First-principles data

[harmonic transition-state theory on rev-vdW-DF2] the reaction Ni(tmeda)Cl* + AlH(CH3)2Cl* → Ni(tmeda)(CH3)Cl* + AlH(CH3)Cl* on Al-terminated NiAl(100), tmeda: tetramethylethylenediamine (remark: this method missed its lab check on barriers; a bond is so stretched that an adsorbate may be little more than its pieces; only an estimate, as no saddle converged): log10 of the forward rate constant in site⁻¹ s⁻¹ at 200 °C and unit coverages = 2.8, log10 of the forward rate constant in site⁻¹ s⁻¹ at 300 °C and unit coverages = 4.5, log10 of the forward rate constant in site⁻¹ s⁻¹ at 400 °C and unit coverages = 5.7, log10 of the reverse reaction rate per site in s⁻¹ at unit coverages and 300 °C = 9.3
[harmonic transition-state theory on rev-vdW-DF2] the reaction Si3H8* → SiH3SiH2* + SiH3* on Si-terminated tetragonal WSi2(112) precovered with 6.4 Br per nm², 1.24 nm² cell (remark: this method missed its lab check on clean surfaces' barriers; the surface itself rearranges; the layer has a lower arrangement that the search missed; the layer rearranges into a higher form than its reference, and a lower one may exist; DFT didn't follow the whole path): decadic logarithm of the forward rate coefficient in s⁻¹ at 200 °C = -7.2, decadic logarithm of the forward rate coefficient in s⁻¹ at 300 °C = -4.1, decadic logarithm of the forward rate coefficient in s⁻¹ at 400 °C = -1.9
[harmonic transition-state theory on rev-vdW-DF2] the reaction ZrCp2Cl2* + AlI2* → ZrCp2Cl* + AlClI2* on Al-terminated D023-ZrAl3(110) (remark: this method missed its lab check on barriers; a lower minimum lies just before the saddle): log10 of the forward rate constant in site⁻¹ s⁻¹ at 200 °C and unit coverages = 13.0, log10 of the forward rate constant in site⁻¹ s⁻¹ at 300 °C and unit coverages = 12.8, log10 of the forward rate constant in site⁻¹ s⁻¹ at 400 °C and unit coverages = 12.6
[harmonic transition-state theory on optB88-vdW//rev-vdW-DF2] reaction AlH(iPr-amd)* → Al(iPr-amd)* + H* on Al/Cu-terminated η2-CuAl(001) (axes b < c < a), iPr-amd: N,N'-diisopropylacetamidinate (remark: the same calculation in rev-vdW-DF2 missed its lab check on barriers; the barrier may be far too high, as the path may not begin at the reactant's lowest pose): decadic logarithm of the forward rate coefficient in s⁻¹ at 200 °C = 4.1, decadic logarithm of the forward rate coefficient in s⁻¹ at 300 °C = 6.2, decadic logarithm of the forward rate coefficient in s⁻¹ at 400 °C = 7.7, log10 of the reverse reaction rate per site in s⁻¹ at unit coverages and 300 °C = 10.9
[harmonic transition-state theory on optB88-vdW//rev-vdW-DF2] reaction MoO2(acac)2* → MoO2(CH3C(O)CC(CH3)O)(acac)* + H* on Mo(110) precovered with 4.6 H per nm², 1.75 nm² cell, acac: acetylacetonate (remark: the same calculation in rev-vdW-DF2 missed its lab check on clean surfaces' barriers; an adsorbed state may be short-lived; may be too fast, as any rise to the separated fragments isn't counted): decadic logarithm of the forward rate coefficient in s⁻¹ at 200 °C = 5.9, decadic logarithm of the forward rate coefficient in s⁻¹ at 300 °C = 7.2, decadic logarithm of the forward rate coefficient in s⁻¹ at 400 °C = 8.1
[harmonic transition-state theory on rev-vdW-DF2] decomposition of chemisorbed or physisorbed CH2CHNH2 to surface-bound CHCHNH2 and H on Co/Si-terminated CoSi2(110) (remark: this method missed its lab check on barriers): decadic logarithm of the forward rate coefficient in s⁻¹ at 200 °C = 4.4, decadic logarithm of the forward rate coefficient in s⁻¹ at 300 °C = 5.8, decadic logarithm of the forward rate coefficient in s⁻¹ at 400 °C = 6.9, log10 of the reverse reaction rate per site in s⁻¹ at unit coverages and 300 °C = 5.9, log10 of the reactive sticking probability at 300 °C = -0.2
[harmonic transition-state theory on r2SCAN+rVV10//rev-vdW-DF2] the reaction CHC* → C2* + H* on Rh(100) (remark: the same calculation in rev-vdW-DF2 missed its lab check on barriers): decadic logarithm of the forward rate coefficient in s⁻¹ at 200 °C = -1.4, decadic logarithm of the forward rate coefficient in s⁻¹ at 300 °C = 1.2, decadic logarithm of the forward rate coefficient in s⁻¹ at 400 °C = 3.0, log10 of the reverse reaction rate per site in s⁻¹ at unit coverages and 300 °C = 6.1
[harmonic transition-state theory on RPBE//rev-vdW-DF2] reaction AlH3(N(CH3)3)* → AlH2(N(CH3)3)* + H* on Al/Ir-terminated IrAl(110) precovered with 15.6 Ir per nm², slab area 1.02 × 10⁻¹⁴ cm² per cell (remark: a bond is so stretched that an adsorbate may be little more than its pieces; an adsorbed state may be short-lived; it may split as it lands; may be too fast, as any rise to the separated fragments isn't counted): decadic logarithm of the forward rate coefficient in s⁻¹ at 200 °C = 12.6, decadic logarithm of the forward rate coefficient in s⁻¹ at 300 °C = 12.6, decadic logarithm of the forward rate coefficient in s⁻¹ at 400 °C = 12.7